According to ωB97M-V//r²SCAN+rVV10, ClF₃ on fluorinated monoclinic HfO₂(001) with F_br at 7.6 nm⁻² (coverage 0.95 per nm², intact) (remark: not checked against measurements; one of several forms of this termination; the surface is metastable, as it has a lower form; at best metastable, as a reacted form is lower in r2SCAN+rVV10) has an adsorption energy (negative if bound) of -0.89 eV. At the r²SCAN+rVV10 level, the PH₃/amorphous SiO₂ adsorption system, dried surface with strained, exposed silicon and 1.4 free OH per nm² (coverage 0.69 per nm², intact) (remark: this method missed its lab check; one small patch, and a learned potential made the glass; the surface is metastable, as it has a lower form) shows an adsorption energy (negative if bound) of -0.65 eV. At the HSE06-D3//r²SCAN+rVV10 level, trisilylamine adsorbed on bare Si(100), with buckled dimers (p(2×2)) (coverage 0.85 per nm², intact) (remark: the same calculation in r2SCAN+rVV10 missed its lab check; at best metastable, as a reacted form is lower in r2SCAN+rVV10) shows an adsorption energy (negative if bound) of -1.47 eV. According to r²SCAN+rVV10, SiH2 adsorbed on bare Ge(100), with buckled dimers (p(2×2)) (coverage 0.78 per nm², intact) (remark: this method missed its lab check) has an adsorption energy (negative if bound) of -3.21 eV. According to vdW-DF2, MeSH adsorbed on bare Mo(110) (coverage 0.89 per nm², intact) (remark: the same calculation in r2SCAN+rVV10 missed its lab check; at best metastable, as a reacted form is lower in r2SCAN+rVV10) has an adsorption energy (negative if bound) of -0.98 eV. According to RPBE//rev-vdW-DF2, CH3 adsorbed on Ru(0001) precovered with 5.9 I per nm² (1.02 nm² cell) (remark: the same calculation in rev-vdW-DF2 missed its lab check on clean surfaces) has an adsorption energy (negative if bound) of -1.29 eV and a change in adsorption energy from the clean surface (positive if weaker) of 0.49 eV. At the optB88-vdW//rev-vdW-DF2 level, surface-bound NO on silicon-terminated TaSi₂(10-12) (remark: the same calculation in rev-vdW-DF2 missed its lab check; the surface itself rearranges) shows an adsorption energy (negative if bound) of -3.00 eV and a formation energy (against NH3(g), H2O(g) and H2(g)) of 1.10 eV. According to optB88-vdW//rev-vdW-DF2, H2 adsorbed on Si-terminated tetragonal MoSi2(112) precovered with 12.1 Si per nm² (1.24 nm² cell) (remark: the same calculation in rev-vdW-DF2 missed its lab check on clean surfaces) has an adsorption energy (negative if bound) of -0.09 eV and a change in adsorption energy from the clean surface (positive if weaker) of -0.01 eV.